Formula, Theory, Remark, Result
XeF4(10-2) (P21/c) on top of MoO3(100) (Pnma), r2SCAN+rVV10, -, work of separation 0.158 J/m²; shortest distance across 2.65 Å; interface dipole -0.0257 eV
Ibam Ti6Ge5(010) on P213 CoSi(110), r2SCAN+rVV10, -, work of separation 2.85 J/m²; shortest distance across 2.24 Å; contact potential -1.12 eV
Mo3Al2C(100) (P4132) on top of HgCdTe2(001) (P-4m2) [zincblende (100)], r2SCAN+rVV10, this method failed a lab check: work of separation, work of separation 1.81 J/m²
AlB2(10-12) (P6/mmm) on top of AuSn4(010) (Ccce), r2SCAN+rVV10, -, work of separation 1.45 J/m²; shortest distance across 2.24 Å; contact potential 0.0157 eV
CuAl2(211) (I4/mcm) on top of LaCuO3(01-12) (R-3c), r2SCAN+rVV10, -, work of separation 6.44 J/m²; shortest distance across 1.73 Å; contact potential -2.13 eV
MoP(10-11) (P-6m2) on top of Al5C3N(0001) (P63/mmc), r2SCAN+rVV10, this method failed a lab check: work of separation, work of separation 1.75 J/m²
"Fe(100) (Im-3m) on top of Cu(100) (Fm-3m), fit 2", r2SCAN+rVV10, -, work of separation 3.03 J/m²; shortest distance across 2.37 Å; contact potential -0.757 eV
La2O3(0001) (P-3m1) on top of PbTe(100) (Fm-3m), r2SCAN+rVV10, -, work of separation 0.501 J/m²; shortest distance across 2.44 Å; interface dipole -0.355 eV
Ti2AlN(10-10) (P63/mmc) on top of GaN(10-10) (P63mc), r2SCAN+rVV10, this method failed a lab check: work of separation, work of separation 1.67 J/m²
ScF3(100) (Pm-3m) on top of Si(110) (Fd-3m), r2SCAN+rVV10, -, work of separation 1.02 J/m²; shortest distance across 1.74 Å; interface dipole 0.282 eV
Ti3Ge(100) (I-4) on top of TiSi(210) (Pnma), r2SCAN+rVV10, -, work of separation 3.28 J/m²; shortest distance across 2.43 Å; contact potential -0.577 eV
Al(110) (Fm-3m) on top of Sr2Nb2O7(010) (Cmc21), r2SCAN+rVV10, this method failed a lab check: work of separation, work of separation 1.59 J/m²
"SiTe2(0001) (P-3m1) on top of PdSi(111) (Pnma), fit 2", r2SCAN+rVV10, -, work of separation 1.17 J/m²; shortest distance across 2.65 Å; contact potential 0.605 eV
LaLuO3(001) (Pnma) on top of Cu2O(110) (Pn-3m), r2SCAN+rVV10, -, work of separation 1.54 J/m²; shortest distance across 1.80 Å; interface dipole -1.37 eV
R3m MoS2(0001) on Cmcm CaPtO3(010), r2SCAN+rVV10, -, work of separation 0.710 J/m²; shortest distance across 2.82 Å; interface dipole 2.83 eV
"RbLaO2(0001) (R-3m) on top of BAs(111)B (F-43m), fit 2", r2SCAN+rVV10, -, work of separation 0.453 J/m²; shortest distance across 3.53 Å
"WS2(0001) (P63/mmc) on top of Pr2O2S(0001) (P-3m1), fit 2", r2SCAN+rVV10, -, work of separation 0.393 J/m²; shortest distance across 2.95 Å; interface dipole 0.122 eV
Nb4O5(100) (P42/nmc) on top of Si2N2O(110) (Cmc21), r2SCAN+rVV10, this method failed a lab check: work of separation, work of separation 2.94 J/m²
ZrO2(100) (Pca21) on top of KI(100) (Fm-3m), r2SCAN+rVV10, -, work of separation 0.404 J/m²; shortest distance across 2.89 Å; interface dipole 1.15 eV
Cr2AlC(0001) (P63/mmc) on top of WN(0001) (P-6m2), r2SCAN+rVV10, -, work of separation 7.72 J/m²; shortest distance across 2.66 Å; contact potential -0.596 eV
ScPdSb(110) (F-43m) on top of Xe(110) (Fm-3m), r2SCAN+rVV10, -, work of separation 0.268 J/m²; shortest distance across 3.31 Å; interface dipole 1.09 eV
HfPdSn(100) (F-43m) on top of ZrSiO4(100) (I41/amd), r2SCAN+rVV10, -, work of separation 1.38 J/m²; shortest distance across 2.20 Å; interface dipole 0.0232 eV
TmIn3(100) (Pm-3m) on top of Ni3C(10-14) (R-3c), r2SCAN+rVV10, -, work of separation 3.44 J/m²; shortest distance across 2.44 Å; contact potential -0.755 eV
BaPdS2(010) (Cmcm) on top of GaAs(110) (F-43m), r2SCAN+rVV10, -, work of separation 0.536 J/m²; shortest distance across 2.46 Å; interface dipole -1.96 eV